DFT results

crystal & space group & case & method & remark & result & observed \\
\hline
Li$_3$YB$_2$N$_4$ & P-3m1 & - & r²SCAN & - & bulk modulus 101 GPa & - \\
AlB2-type UB$_2$ & - & - & PBEsol & - & bulk modulus 225 GPa & bulk modulus 216 GPa \\
anti-Ruddlesden-Popper Sr$_4$Sb$_2$O & I4/mmm & - & the study of doping limits (r²SCAN+rVV10, against HSE06's band edges) & - & p-type doping limit above the valence-band top -0.39 eV; n-type doping limit below the conduction-band bottom -0.69 eV & - \\
ZrAs$_2$O$_7$ & P-1 & He interstitial defect & r²SCAN & in a cell of 20 atoms & binding energy of one added He atom -0.07 eV; volume that one added He atom takes up 6.5 Å³ & - \\
Li$_4$BaZn & P-6m2 & - & r²SCAN & - & formation energy -0.05 eV/atom & - \\
CuNbO$_3$ & C2/m & - & r²SCAN & - & share of the equilibrium shape on its main form of face 43 %; flatness of the equilibrium shape 1.05; elongation of the equilibrium shape 1.21; sphericity of the equilibrium shape 0.88; formation energy of a 5 nm particle -2.070 eV per atom & - \\
Ti$_{11}$B$_{10}$ & Cmmm & - & r²SCAN & the magnetic order is undecided & largest atomic moment 0.29 μB; magnetisation 0.00 T; size of the spin polarisation at Fermi level 0.00 %; lead of parallel spins over the best other order -1 meV per magnetic atom & - \\
Co$_{10}$Sb$_3$ & P6$_3$/mmc & - & r²SCAN & - & largest atomic moment 1.92 μB; magnetisation 1.05 T; size of the spin polarisation at Fermi level 61 %; lead of parallel spins over the best other order 51 meV per magnetic atom & - \\
Ca3Co2Ge3O12 & Ia-3d & - & r²SCAN+U & - & density 4.63 g/cm³; energy above competing phases 0 meV/atom & - \\
ilmenite-type ZnTiO3 & R-3 & - & r²SCAN & - & shear modulus 63 GPa; Young's modulus 170 GPa & - \\
PtTlPb & P4/nmm & - & r²SCAN+rVV10 & - & shear modulus 22 GPa; Young's modulus 60 GPa & - \\
TiSn$_2$O$_4$ & Pbam & - & r²SCAN+rVV10 & - & density 5.50 g/cm³; cohesive energy 5.58 eV/atom & - \\